Computed values

ZrNbMo2SiGe (space group Pm, #6), 1:1 superlattice by HISS → volume 16.1 A^3/atom
MoWBC2 (space group Imm2, #44), 1:1 superlattice by DFT-PBEsol → E_form 0.25 eV atom⁻¹